- WC(10$\bar{1}$0)/TaN(10$\bar{1}$0) (P$\bar{6}$m2) interface: r2SCAN+rVV10 shortest distance across 2.23 Å, contact potential -0.0443 eV
- TiN(100)/AlSb(110) interface: r2SCAN+rVV10 shortest distance across 1.98 Å, interface dipole -1.68 eV
- hexagonal C(0001)/BaSnO$_3$(100) interface: r2SCAN+rVV10 shortest distance across 3.22 Å, interface dipole -0.911 eV
- Pm-3m TbZn(100) on Fm-3m KF(100): r2SCAN+rVV10 shortest distance across 2.11 Å, interface dipole 2.21 eV